Formula	Symmetry	Case	Theory	Remark	Result
monoclinic HfO$_{2}$	#14	Mg at the Hf position (Mg$_{\mathrm{Hf}}$), charge -2, atom: Hf with 7 O at 2.00 to 2.30 Å, 3.2 Å from the defect	r²SCAN	-	QTAIM atomic charge of Hf in the ground state 2.63 e; shift in the QTAIM atomic charge of Hf from its value in the defect-free crystal -0.02 e
periclase (MgO)	-	H at the O position (H$_{\mathrm{O}}$), q = +1, defect density 1×10²⁰ cm⁻³, RTA at 300 K, without phonon-carrier scattering	r2SCAN + T-matrix and Boltzmann transport	this method missed its lab check on dopants that give free carriers; the defect's scattering is probably a little low	phonon frequency at 50% cumulative lattice thermal conductivity 6.2 THz; Λ$_{ph}$ at 50% cumulative κ$_{ph}$ 39 nm
lanthanum and tungsten co-doped HfO$_{2}$, monoclinic P21/c polymorph, 12.5% and 6.25% of cation sites respectively	-	fully relaxed, single Hf$_{26}$La$_{4}$W$_{2}$O$_{64}$ SQS	HSE06 on r2SCAN+rVV10 geometries	not checked against measurements; the monoclinic phase is strongly distorted	highest occupied level relative to that of the polar Pca2_1 phase, aligned at the anions -0.05 eV; CBM relative to the polar Pca21 phase's CBM, anion-aligned 0.26 eV
RhCl(PF₃)₂ + Zn(C₂H₅)₂ → Rh(C₂H₅)(PF₃)₂ + Zn(C₂H₅)Cl (gas-phase ligand exchange)	-	-	r2SCAN-D4//ωB97X-D3(BJ)	not checked against measurements	ΔH$_{rxn}$ at 298 K -94.5 kJ/mol